{"compound": "KLaTi2O6", "space_group": "Imm2", "method": "r2SCAN+D3(BJ)", "remark": "doubtful", "hole effective mass (harmonic mean over directions) [m_e]": 2.348}
{"compound": "Y3GaAlN5", "space_group": "I4mm", "method": "r2SCAN", "hole effective mass (harmonic mean over directions) [m_e]": 0.429}
{"compound": "In2SiGeO7", "space_group": "P21", "method": "AM05", "remark": "doubtful", "hole effective mass (harmonic mean over directions) [m_e]": 2.033}
{"compound": "LiGaSe2", "space_group": "P-4m2", "method": "PBEsol", "remark": "doubtful", "hole effective mass (harmonic mean over directions) [m_e]": 0.437}
{"compound": "CuS2Cl", "space_group": "C2221", "method": "r2SCAN+D3(BJ)", "hole effective mass (harmonic mean over directions) [m_e]": 1.220, "ω_max(Γ) of the simulation cell [cm^-1]": 665.4}
{"compound": "MgY2GeO6", "space_group": "R-3", "method": "HLE16", "remark": "doubtful", "hole effective mass (harmonic mean over directions) [m_e]": 1.356}
{"compound": "K3Ag3AsP", "space_group": "R3m", "method": "PBEsol", "hole effective mass (harmonic mean over directions) [m_e]": 0.507, "G_Hill [GPa]": 12.14, "E_VRH [GPa]": 31.79, "ω_max(Γ) of the simulation cell [cm^-1]": 315.9, "enthalpy of mixing ΔH_mix from the R-3m end members K3Ag3P2 and K3Ag3As2 [meV atom⁻¹]": 0.954, "Poisson's ratio from the Hill-averaged bulk and shear moduli": 0.309}
{"compound": "Cs2Au2Zn2TeSe3", "space_group": "Cm", "method": "PBEsol", "hole effective mass (harmonic mean over directions) [m_e]": 0.611, "G_Hill [GPa]": 8.20, "E_VRH [GPa]": 21.78, "ω_max(Γ) of the simulation cell [cm^-1]": 227.8, "enthalpy of mixing ΔH_mix from the Cmme end members CsAuZnSe2 and CsAuZnTe2 [meV atom⁻¹]": 3.646, "Poisson's ratio from the Hill-averaged bulk and shear moduli": 0.328}
{"compound": "SnBiO2Cl", "space_group": "I4mm", "method": "LDA", "hole effective mass (harmonic mean over directions) [m_e]": 2.071}
{"compound": "Cd6SeS3Te2", "space_group": "C2", "method": "r2SCAN", "hole effective mass (harmonic mean over directions) [m_e]": 0.270, "ω_max(Γ) of the simulation cell [cm^-1]": 265.5, "enthalpy of mixing ΔH_mix from the I-4m2 end members Cd3Se2Te and Cd3S2Te [meV atom⁻¹]": 1.140}
{"compound": "NaCuInGaTe4", "space_group": "I-4", "method": "PBEsol", "hole effective mass (harmonic mean over directions) [m_e]": 0.154, "G_Hill [GPa]": 10.54, "E_VRH [GPa]": 28.95, "elastic stiffness constant C11 [GPa]": 50.38, "elastic stiffness constant C12 [GPa]": 33.29}
{"compound": "In2GaAlSbAs3", "space_group": "P1", "method": "r2SCAN", "hole effective mass (harmonic mean over directions) [m_e]": 0.104, "ω_max(Γ) of the simulation cell [cm^-1]": 342.7, "enthalpy of mixing ΔH_mix from the I-4 end members In2GaAlAs4 and In2GaAlSb4 [meV atom⁻¹]": 16.73}
{"compound": "MgZnCdSnSe4", "space_group": "I-4", "method": "GLLB-SC", "hole effective mass (harmonic mean over directions) [m_e]": 1.148}
{"compound": "Zn3CdP8", "space_group": "P1", "method": "PBEsol", "hole effective mass (harmonic mean over directions) [m_e]": 0.415, "G_Hill [GPa]": 40.07, "E_VRH [GPa]": 101.7, "ω_max(Γ) of the simulation cell [cm^-1]": 470.5, "enthalpy of mixing ΔH_mix from the Pna21 end members CdP2 and ZnP2 [meV atom⁻¹]": 9.981, "Poisson's ratio from the Hill-averaged bulk and shear moduli": 0.268}
{"compound": "RbKTl2Cl4", "space_group": "P2/m", "method": "LDA", "remark": "doubtful", "hole effective mass (harmonic mean over directions) [m_e]": 1.322}
{"compound": "BaHfV2O8", "space_group": "P-3m1", "method": "PBEsol", "remark": "doubtful", "hole effective mass (harmonic mean over directions) [m_e]": 2.126}
{"compound": "Hf2N2Se", "space_group": "Immm", "method": "PBEsol", "hole effective mass (harmonic mean over directions) [m_e]": 0.279, "G_Hill [GPa]": 63.26, "E_VRH [GPa]": 164.5, "Poisson's ratio from the Hill-averaged bulk and shear moduli": 0.300, "v_L (polycrystal) [km/s]": 4.956}
{"compound": "InPbI2Br", "space_group": "Cm", "method": "r2SCAN", "hole effective mass (harmonic mean over directions) [m_e]": 0.694}
{"compound": "Cu2CdSnTe2S2", "space_group": "Fmm2", "method": "HISS", "hole effective mass (harmonic mean over directions) [m_e]": 0.309, "enthalpy of mixing ΔH_mix from the I-42m end members Cu2CdSnTe4 and Cu2CdSnS4 [meV atom⁻¹]": 49.98}
{"compound": "AuCuGa2O4", "space_group": "P-6m2", "method": "LDA+U", "remark": "doubtful: the gap is so narrow that the bands may be inverted", "hole effective mass (harmonic mean over directions) [m_e]": 0.380}
{"compound": "Mo3SSe4Te", "space_group": "Cm", "method": "r2SCAN+D3(BJ)", "hole effective mass (harmonic mean over directions) [m_e]": 0.969}
{"compound": "Al4N3P", "space_group": "Cm", "method": "r2SCAN", "hole effective mass (harmonic mean over directions) [m_e]": 0.402}
{"compound": "Li4PbSb2", "space_group": "R-3m", "method": "r2SCAN", "hole effective mass (harmonic mean over directions) [m_e]": 0.424}
{"compound": "Zr3Pd4Bi2As2", "space_group": "I-42m", "method": "HSE06", "hole effective mass (harmonic mean over directions) [m_e]": 0.373, "enthalpy of mixing ΔH_mix from the I-42m end members Zr3Pd4As4 and Zr3Pd4Bi4 [meV atom⁻¹]": 41.24}
{"compound": "CaSbO2Cl", "space_group": "P21/m", "method": "PBEsol", "hole effective mass (harmonic mean over directions) [m_e]": 1.140, "G_Hill [GPa]": 22.16, "E_VRH [GPa]": 57.70, "Poisson's ratio from the Hill-averaged bulk and shear moduli": 0.302, "v_L (polycrystal) [km/s]": 4.373}
{"compound": "YLuNb2O8", "space_group": "C2", "method": "LDA", "hole effective mass (harmonic mean over directions) [m_e]": 1.803}
{"compound": "MgZnSe2", "space_group": "R3m", "method": "vdW-DF3-opt1", "hole effective mass (harmonic mean over directions) [m_e]": 0.303}
{"compound": "CdHgZnSe3", "space_group": "Cm", "method": "r2SCAN", "hole effective mass (harmonic mean over directions) [m_e]": 0.161}
{"compound": "HgZn2Te3", "space_group": "P3m1", "method": "PBEsol", "remark": "doubtful: the gap is so narrow that the bands may be inverted", "hole effective mass (harmonic mean over directions) [m_e]": 0.070}
{"compound": "Ba2LaO3F", "space_group": "P4/nmm", "method": "r2SCAN", "remark": "doubtful", "hole effective mass (harmonic mean over directions) [m_e]": 1.269}
{"compound": "Sn2AuI7", "space_group": "P-1", "method": "LDA", "hole effective mass (harmonic mean over directions) [m_e]": 0.673}
{"compound": "CuHg2AlS4", "space_group": "I-4", "method": "PBEsol", "remark": "doubtful: the gap is so narrow that the bands may be inverted", "hole effective mass (harmonic mean over directions) [m_e]": 0.149}